Calculated properties

We ran r2SCAN on r2SCAN+rVV10 geometries on a Mo atom (in Cl4Mo; bonded to 4 Cl, and to O of the surface) of the adsorbed product of the step O-H* + MoCl5 → O-MoCl4* + HCl on (0001)-oriented α-Al₂O₃ with its surface hydroxylated to 15.3 bridging OH per nm² (θ = 0.73 nm⁻²) (remark: the product may have lower forms; less sure, as electrons probably drifted into a level that the hole pulls down) and found that its q_Bader(Mo) with the core hole (hole charge included) is 1.88 e, its site-resolved Mo spin moment after core-hole creation is 0.83 μB and its gain in QTAIM electron population of the adsorbate due to the core hole (exaggerates the charge transfer) is 0.46.

When a free-standing (1̄11) slab of monoclinic (P21/c) HfO₂ with 5 cation layers (surface loading of 1 HF for every 44 Å² of each face) is calculated with PBEsol on r2SCAN+rVV10 geometries (remark: not checked against measurements; sensitive to the arrangement of H), the size of the vacuum-level shift from one face to the other is 0.69 eV.

We ran LC-ωPBE-D3(BJ)/SMD//B3LYP-D4 on the aqueous cleavage of the Ge-Si bond of GeH3-SiH3 (a cluster model of SiGe) by HF2⁻ (3 further explicit waters, etchant at 1 mol/L, direct path with no adduct) (remark: this method missed its lab check; the change with temperature is unreliable; ωB97M-V's barriers for Ge and SiGe are far above those from measured etch rates) and found that its log10 of the reaction rate per bond in 1/s from the Eyring equation at 80 °C with 1 M etchant is -14.3.

When the Mn + Nb system (two neutral atoms in free space) (lowest state identified, atoms colliding head-on, vs. initial relative kinetic energy) is calculated with scalar-relativistic LDA (remark: not checked against measurements), the r_min at 1 eV is 1.426 Å, the r_min at 3 eV is 1.391 Å, the r_min at 10 eV is 1.307 Å, the r_min at 30 eV is 1.175 Å, the r_min at 100 eV is 0.980 Å and the r_min at 300 eV is 0.791 Å.

We ran r2SCAN on Na_Li in ferroelectric LiTaO₃ and found that its number of unpaired electrons in the +4 charge state is 0.0, its number of unpaired electrons in the +3 charge state is 1, its number of unpaired electrons in the +2 charge state is 0.0, its number of unpaired electrons in the +1 charge state is 1 and its number of unpaired electrons in the 0 charge state is 0.0.

When electron-impact ion-pair formation from gas-phase MoCl₂(CO)₃ giving MoCl(CO)₃⁺ and Cl⁻ is calculated with r2SCAN-D4//ωB97X-D3(BJ) (remark: not checked against measurements; a ground state's spin is unsure), the thermodynamic threshold energy at 0 K is 8.06 eV.

We ran a collision-limit estimate on ωB97M-V//PBE0-D3(BJ) on the gas-phase reaction Ni(C2Me2)(CO)3 → Ni(CO)3 + butyne (C2Me2: 2-butyne, butyne: 2-butyne) (remark: not checked against measurements; at the collision or kT/h limit) and found that its log10 of the upper limit to the high-pressure-limit rate constant (s⁻¹) at 400 °C is 13.1.

When O interstitial in amorphous In-Ga-Zn-O (In:Ga:Zn = 2:1:3) (at a site where it rests at charge 0 as a peroxide ion, with O bonded to In at 2.15 Å, In at 2.27 Å, and O bonded to Zn at 1.93 Å, Zn at 2.07 Å) is calculated with DD-PBE0 (remark: a learned potential made the glass; not checked against measurements, and a related check on crystals missed; one site in one model), the trap depth E_c − E_t (0/2-) is 0.87 eV and the trap level E_t − E_v (0/2-) is 1.94 eV.

We ran r2SCAN+rVV10 on one Au atom on free-standing monolayer 1T-HfS2 with two S vacancies, one in each face and as close as they can be (where it lands) and found that its Bader charge of Au is -0.65 e, its Hirshfeld moment on Au is 0.03 μB, its total spin magnetic moment is 1 μB and its closest Au–Hf distance is 2.77 Å.

We ran r2SCAN on an O atom (bonded to 2 In and 1 Zn; 3.15 Å from the defect) at interstitial H (charge +1; as a hydroxyl; nearest metals Zn at 2.2 Å, Zn at 2.4 Å, Zn at 2.7 Å, In at 2.7 Å and In at 2.9 Å) in amorphous InGaZnO4 (remark: not checked against measurements; a learned potential made the glass; without the cell's charged background, about 0.2 eV higher per unit of positive charge; with the core hole its sign may differ) and found that its O 1s BE shift (initial state only) vs. mean O BE of the defect-free film is -0.50 eV and its O 1s binding energy shift without final-state effects, relative to the same atom in the absence of the defect is 0.07 eV.

We ran r2SCAN on r2SCAN+rVV10 geometries on the reaction Ca-O + H2O → Ca-OH + H-O of one molecule with one Ca-O bond in non-crystalline CaMgSi₂O₆ (minimum encountered when sampling such bonds) (remark: barely checked against measurements; a learned potential made the glass; probably about 0.2 eV too low, to judge by coupled cluster on molecules; the search is unsure in glasses with a metal; the molecule may have easier ways to react) and found that its energy of the transition state with respect to the separated reactants (free molecule and glass) is -0.33 eV.

We ran r2SCAN with HSE06 band edges on Fe on C's site in 4H-SiC in P63mc (on the 2a site with 4 Si neighbours at a mean 1.89 Å) (remark: this method missed its lab check on levels) and found that its ZPL energy for hole capture by the 0 charge state is 1.73 eV, its reorganisation energy λ for hole capture by a centre of charge 0 is 0.45 eV, its avg. phonon energy (h⁺ capture at q = 0) is 73 meV, its lower bound to the Huang-Rhys S factor for hole capture at a centre in charge state 0 is 6.2, its classical hole capture barrier from the configuration coordinate diagram (initial charge 0) is 0.90 eV and its luminescence band width at 300 K for capture of a hole by the defect with charge 0 is 0.45 eV.

We ran HSE06 (relaxed in HSE06) on an O vacancy in amorphous In-Ga-Zn oxide (In:Ga:Zn = 1:2:1) (mean over samples, Fermi level at the conduction band minimum, against ½O2) (remark: a learned potential made the glass; not checked against measurements) and found that its E_form (q = +2, most stable site) is 2.45 eV and its E_form (q = 0, most stable site) is 2.49 eV.

When one H2 molecule in Si₄₄N₆₂H₂₆ supercell representing amorphous SiN:H with 20 at% H (at one cell's bottleneck, in a ring of 10 Si and 10 N atoms, centred 1.52 Å from the nearest atom of the undisturbed glass, closest contact H to H 1.73 Å, at the transition state) is calculated with r2SCAN+rVV10 (remark: the glass is a bond-switching model), the guest harm. vib. freq. (highest, glass fixed) is 4370 cm^-1, the 2nd highest harmonic vibrational wavenumber of the guest in the rigid glass is 900 cm^-1, the 3rd largest harmonic wavenumber of the guest species with the host immobilized is 640 cm^-1, the 4th highest harmonic frequency from the guest-only partial Hessian is 510 cm^-1 and the 5th highest harmonic frequency from the guest-only partial Hessian is 420 cm^-1.

We ran HSE06-D3(BJ)//r2SCAN+rVV10 on the reaction In* + 3 F* + 3 SiI4(g) → In vacancy + InI3(g) + 3 SiFI3(g) at a top In atom (originally bonded to 6 F) on (011̄2) surface of InF₃ (cell area 1.17 nm²) (remark: r2SCAN+rVV10 missed its lab check on which materials etch) and found that its overall ΔE per removed atom is 0.47 eV.

We ran r2SCAN+rVV10 on one Ir atom on free-standing graphene with a V_1 defect (single C vacancy) (remark: this method missed its lab check) and found that its E_bind at the most favourable binding site, free-atom reference, positive when bound is 9.35 eV, its energy at the penetration transition state, referenced to the free atom is -5.84 eV, its ΔE at the most stable site vs. bulk Ir is -1.77 eV, its energy of the penetration transition state referenced to bulk Ir is 1.74 eV, its most favourable site energy, adatom on the perfect sheet taken as zero is -8.16 eV and its ΔE_TS for passing through the sheet (ref. adatom on pristine sheet) is -4.65 eV.

We ran scalar-relativistic LDA on an isolated pair of neutral N and I atoms (lowest electronic state found, head-on collision, by centre-of-mass energy) (remark: not checked against measurements) and found that its r_min at 1000 eV is 0.4568 Å and its r_min at 3000 eV is 0.2918 Å.

We ran LAK on orthorhombic YPb₂ in Cmcm (structure optimized with r2SCAN, axes chosen so that b > a > c) and found that its v_F (Fermi-surface average) is 8.80 ×10⁵ m/s.

We ran rev-vdW-DF2 on the band of the N-H stretch of weakly hydrogen-bonded NH bonded to two Si (one mode per cell) at the reacting site before the step N-HfCl3* + NH3 → N-HfCl2(NH2)* + HCl (earlier: HfCl4 binds at N-H and loses Cl as HCl) on β-phase Si₃N₄ (0001) surface with areal densities of 6.0 NH₂/nm² and 6.0 NH/nm² (simulation cell of 1.5 nm²) (remark: not checked against measurements) and found that its IR intensity per cell with the field normal to the surface is 11 km/mol.

When the gas-phase reaction AuMe3(OH2) → AuMe3 + H2O is calculated with r2SCAN-D4//PBE0-D3(BJ) (remark: this method missed its lab check), the bond dissociation enthalpy, ΔH_298 is 66.2 kJ/mol.

When Gd_Si in zincblende Ge₀.₅Si₀.₅ is calculated with G₀W₀@r2SCAN + r2SCAN relaxation energies (remark: not converged with the cell's size; a charge may not be stable; not checked against measurements; 4f levels left out), the trap level E_t − E_v (1+/0) is 0.42 eV and the trap level E_t − E_v (0/1-) is 0.50 eV.

We ran RPBE on Mo impurity at the fcc Cu Σ9 (221)[11̄0] symmetric tilt GB (solute coverage 1.3 atoms/nm²) (remark: the same calculation in r2SCAN missed its lab check) and found that its lowest segregation energy E_seg,min with respect to the most stable solute site in bulk Cu (negative if bound) is -0.08 eV.

We ran scalar-relativistic r2SCAN on the Be + Si system (two neutral atoms in free space) (lowest-energy spin-unrestricted solution found) and found that its net number of unpaired electrons at 0.05 Å is 0.00, its net number of unpaired electrons at 0.07 Å is 0.00, its net number of unpaired electrons at 0.1 Å is 0.00, its net number of unpaired electrons at 0.125 Å is 0.00, its net number of unpaired electrons at 0.15 Å is 0.00 and its net number of unpaired electrons at 0.2 Å is 0.00.

When gaseous RuOBr (name: bromooxoruthenium) is calculated with PBE0-D3(BJ)//ωB97X-D3(BJ) (remark: a ground state's spin is unsure), the electronic energy difference E(doublet) − E(quartet) is 0.16 eV.

We ran r2SCAN on a Ga atom (bonded to 5 O; 2.67 Å from the defect) at interstitial H (charge +1; as a hydroxyl; nearest metals In at 2.4 Å, Ga at 2.7 Å, In at 2.7 Å, In at 2.8 Å and In at 2.9 Å) in amorphous indium-gallium oxide (3:1 In:Ga) (remark: such values missed their lab check; a learned potential made the glass; the sign means little, as η is near 1) and found that its ⁷¹Ga QCC (C_Q) is -7.9 MHz and its electric-field-gradient (EFG) asymmetry η is 0.92.

We ran HSE06 on r2SCAN geometries on an O atom (bonded to 3 Ga; 2.95 Å from the defect) at an O vacancy (charge 0; the missing O was bonded to 3 Ga; nearest metals Ga at 1.5 Å, Ga at 1.6 Å, Ga at 2.2 Å, Ga at 3.4 Å and Ga at 3.5 Å) in amorphous Ga₂O₃ (a-Ga₂O₃) (remark: such values missed their lab check; a learned potential made the glass) and found that its ¹⁷O quadrupole coupling constant (C_Q) is 6.00 MHz.

When dissociation of adsorbed SiCl₃F into SiCl₂F* and Cl* on Si-terminated t-MoSi₂(112) (tetragonal) is calculated with harmonic transition-state theory on rev-vdW-DF2 (remark: this method missed its lab check on barriers), the log10 of the rate constant of the forward reaction in s⁻¹ at 200 °C is 6.0, the log10 of the rate constant of the forward reaction in s⁻¹ at 300 °C is 7.1, the log10 of the rate constant of the forward reaction in s⁻¹ at 400 °C is 7.8, the log10(k_rev/s⁻¹) at 300 °C, per site at unit coverages is -4.6 and the log10 of the reactive uptake coefficient per gas-surface collision at T = 300 °C is -6.0.

We ran LDA on HfO₂:(Ba,Nb) in the polar Pca2₁ phase, on 3.12% and 6.25% of cation sites respectively (σ = 0, single SQS configuration, Hf₂₉Nb₂BaO₆₄) (remark: not checked against measurements) and found that its lattice parameter a is 5.198 Å, its lattice constant b is 4.997 Å and its cell length c is 5.017 Å.

We ran CCSD(T)//ωB97X-D3(BJ) on the gas-phase dissociative ionization e⁻ + Hf(NEtMe) → Hf + NEtMe⁺ (rearranged) + 2 e⁻ (remark: not checked against measurements; an atom's spin-orbit lowering may be too small) and found that its thermodynamic threshold energy at 0 K is 9.21 eV.

When a C atom (bonded to 3 H and Si; one of 4 alike) of intact adsorbed SiMe3(NHSiMe3) on pristine Mo(110) (θ = 0.89 nm⁻²) is calculated with r2SCAN+rVV10, the interatomic distance between bonded C and H atoms is 1.09 Å, the interatomic distance between bonded C and Si atoms is 1.87 Å and the z coordinate relative to the highest non-hydrogen atom of the slab without adsorbate is 4.8 Å.

We ran scalar-relativistic Hartree-Fock on an isolated pair of neutral Cu atoms (lowest electronic state found, relative to the separate atoms) (remark: not checked against measurements) and found that its V(r = 0.25 Å) is 8797.0 eV, its V(r = 0.3 Å) is 5706.0 eV, its V(r = 0.35 Å) is 3908.8 eV, its V(r = 0.4 Å) is 2622.6 eV, its V(r = 0.45 Å) is 1795.4 eV and its V(r = 0.5 Å) is 1264.2 eV.

When the reaction O-H* + O-ZnEt* → (O)2Zn* + C2H6 (later ligand exchange; following O-H* + ZnEt2 → O-ZnEt* + C2H6; the grafted Zn is bonded to one O and one OH of the surface) on hydroxylated bixbyite In2O3(111), with 3.4 bridging OH per nm² (1.78 nm² cell) is calculated with RPBE//r2SCAN+rVV10 (remark: r2SCAN+rVV10 missed its lab check on barriers; may be largely strain; the saddle covers only part of the step), the E_a is 1.73 eV and the reverse barrier height with respect to the products in their adsorbed state is 0.65 eV.